{"formula": "amorphous Ga-Zn oxide (Ga:Zn = 1:5)", "case": "O atom (bonded to 3 Zn at 1.89 to 1.91 Å), defect-free, quenched sample 3", "xc": "r²SCAN with semicore states", "remark": "such values missed their lab check; a learned potential made the glass", "quadrupole coupling C_Q of ¹⁷O [MHz]": 4.73}
{"formula": "beta-gallium oxide", "sg": "C2/m, #12", "case": "Pb at the Ga position, Ga_oct site, defect charge +1", "xc": "r2SCAN", "distance from Pb to O (the 3 nearest O) [Å]": 2.11, "stretching force constant between Pb and O (the 3 nearest O) [eV/Å²]": 10.4, "distance from Pb to O (the 4th nearest O) [Å]": 2.17, "stretching force constant between Pb and O (the 4th nearest O) [eV/Å²]": 7.3, "distance from Pb to O (the 5th to 6th nearest O) [Å]": 2.21, "stretching force constant between Pb and O (the 5th to 6th nearest O) [eV/Å²]": 5.7}
{"formula": "polar orthorhombic (Pca21) ZrO2 with Y on 6.25% of the cation sites and V on 6.25% of the cation sites", "case": "stress-free, one quasi-random Zr28Y2V2O64 cell", "xc": "r²SCAN+rVV10", "mean Bader charge of Y [e]": 2.25, "mean Bader charge of Zr [e]": 2.69, "mean Bader charge of V [e]": 2.36, "mean Bader charge of O [e]": -1.32}
{"formula": "bare w-ZnO(101̄0)", "case": "ordered monolayer of the carboxylic acid C13H10O2 (R-COOH → RCOO* + H*, R = biphenyl-4-yl, H* on a surface anion), areal density 2.98 nm⁻², 1-molecule supercell", "xc": "r²SCAN+rVV10 on rev-vdW-DF2 geometries", "remark": "this kind of calculation missed its lab check; such changes were mostly too negative", "change in work function on coating (the step in the vacuum level, with no band bending) [eV]": -1.06}
{"formula": "bare ruthenium (0001) substrate", "case": "band of the C-H stretch of CH bonded to two C and Co (5 modes per cell) at the reacting site after the step CoCp(CO)2 → Co(C5H5)(CO)* + CO*, in-plane cell area of 1.0 nm²", "xc": "PBEsol", "remark": "the product may have lower forms", "mean length of the stretching bonds [Å]": 1.091}
{"formula": "Si-rich a-SiN:H with 13 at.% H (Si₅₂N₅₆H₁₆ model)", "case": "reaction Si-Si + H2 → Si-H + H-Si of one molecule with one Si-Si bond, at one 2.6 Å bond picked for a low transition state, with the attacked Si bonded to 2 N and 2 Si, and the leaving Si to 1 N and 3 Si at angles of 109°, 112° and 126° to the bond, at the transition state", "xc": "r²SCAN+rVV10", "remark": "the glass is a bond-switching model; other bonds change too", "Bader charge of the attacked Si [e]": 2.17, "Bader charge of the leaving Si [e]": 1.02, "Bader charge of the molecule's attacking H [e]": -0.37, "Bader charge of the transferred H [e]": -0.21}
{"formula": "gas-phase dissociation As(NEt2)2(OH) → As(NEt2)(OH) + NEt2", "xc": "ωB97M-V//ωB97X-D3(BJ)", "remark": "not checked against measurements", "bond dissociation energy at 0 K [eV]": 2.52}
{"formula": "amorphous In-Ga-O with In:Ga = 1:5", "case": "O atom (bonded to 1 In and 2 Ga; 3.31 Å from the defect) at interstitial H (charge +1; as a hydroxyl; nearest metals Ga at 2.5 Å, Ga at 2.6 Å, In at 2.8 Å, Ga at 2.8 Å and Ga at 2.8 Å)", "xc": "r2SCAN", "remark": "such values missed their lab check; a learned potential made the glass; includes a lasting rearrangement of the glass", "quadrupole coupling C_Q of ¹⁷O [MHz]": 5.75, "field-gradient asymmetry η": 0.89}
{"formula": "gas-phase electron-impact dissociative ionization ZrF₄(AsH₃) + e⁻ → F⁺ + ZrF₃(AsH₃) + 2e⁻", "xc": "CCSD(T)//ωB97X-D3(BJ)", "remark": "not checked against measurements", "thermochemical threshold energy at 0 K [eV]": 24.12}
{"formula": "La₂Si₂O₇ with an amorphous structure", "case": "one H2 molecule, at one cell's bottleneck, in a ring of 2 La, 3 Si and 5 O atoms, centred 1.76 Å from the nearest atom of the undisturbed glass, closest contact H to O 1.96 Å", "xc": "r²SCAN on r²SCAN+rVV10 geometries", "remark": "not checked against measurements; a learned potential made the glass; a structure isn't fully relaxed; the top is approximate, as no saddle converged", "barrier to permeation (highest point of the easiest path through the glass, relative to the free gas) [eV]": 1.08, "barrier to diffusion (highest point of the easiest path through the glass, relative to the lowest site) [eV]": 0.88}
{"formula": "initially bare (110)-oriented rutile GeO₂ after a surface uptake of 1.9 × 10¹⁴ HF/cm²", "case": "reaction HF(g) → HF(surface, split or whole), surface area of 1.07 nm² per cell", "xc": "(RPA+rSE)@PBEsol//r²SCAN+rVV10", "remark": "not checked against measurements; sensitive to the slab's thickness", "mean reaction energy (from zero up to this coverage) [eV]": -1.74}
{"formula": "cubic yttrium oxide", "case": "Al at the Y position adjacent to Hf at the Y position, charge +1, C1 symmetry, local vibrational mode: the 2nd highest of 2 found about its light atoms, mostly of atoms other than the defect's Al", "xc": "r2SCAN", "remark": "the structure may be metastable in r2SCAN", "share of the mode's kinetic energy (on an O 1.82 Å from the defect's Al)": 0.49, "share of the mode's kinetic energy (on an O 1.81 Å from the defect's Al)": 0.16, "share of the mode's kinetic energy (on the defect's Al)": 0.10, "share of the mode's kinetic energy (on an O 1.91 Å from the defect's Al)": 0.10}
{"formula": "dangling orbital on indium coordinated by two As and one O in the vicinity of the interface that Al₂O₃ forms with the In-terminated (001) surface of InAs", "case": "0.7 Å into the InAs from interface 2, the lower cation-terminated (001) face of InAs against Al2O3, total charge 0, reaction: among the atoms of In• + HF, a step that breaks In-As and F-H and forms In-O, In-H and Al-F", "xc": "RPBE", "remark": "one path at one site in one model; a more direct path may be much lower; not checked against measurements", "forward barrier [eV]": 0.06}
{"formula": "zircon-type hafnium silicate", "case": "N at the O position adjacent to Si on the Hf site, charge -2, spin 1/2, about C1 symmetry, nucleus: O with 1 Si at 1.59 Å and 1 Hf at 2.07 Å, 2.81 Å from the atom with the most spin", "xc": "r²SCAN on HSE06 geometries", "remark": "in a test radical the isotropic part was over 25% off the all-electron value", "isotropic ¹⁷O hyperfine coupling a [MHz]": -56.1, "axial ¹⁷O hyperfine coupling b (A∥ = a + 2b) [MHz]": -4.09}
{"formula": "CaF2", "sg": "Fm-3m", "case": "La on Ca's site, net spin 0 μB at charge -1 and 1 μB at charge -2", "xc": "HISS", "remark": "a lower electronic state was found; such values missed their lab check", "emission width at 0 K (hole capture at charge -2) [eV]": 0.56}
{"formula": "m-hafnium oxide", "case": "O-site vacancy adjacent to H in an interstitial position, O sublattice position coordinated by 3 Hf atoms, mean separation 2.08 Å, total spin magnetization 0 μB (charge state +3), 1 μB (charge state +2)", "xc": "HSE06", "remark": "one charge is never the lowest (negative U); the pair isn't bound at some charges; the host also self-traps holes; such values missed their lab check", "emission width at 0 K (hole capture at charge +2) [eV]": 0.51}